HSE06+D3(BJ) predicts that the zinc copper oxide Zn₃CuO₄ in #221 has a calculated bandgap energy of 0.00 eV.